Calculated properties

At the r²SCAN level, Y<sub>4</sub>PtZn (space group No. 216) shows an unscreened Drude plasma frequency ħω_p of 1.54 eV, a lowest plasmon frequency of 12.57 eV, a solar-weighted absorptance of an optically thick sample of 43 %, a light transmittance τ<sub>v</sub> of a 10 nm layer of 21 % and a mean ε2 over 800–2500 nm (interband only, no Drude term) of 33.